At the r2SCAN+D3(BJ) level, C20H18 in C2 (at 3 GPa) shows a longest distance from C to its first shell of neighbours of 1.499 Å and a change in volume of -14.64 %.
At the r2SCAN+D3(BJ) level, C10H4Cl4N2O2 in C2/c shows a longest distance from C to its first shell of neighbours of 1.469 Å.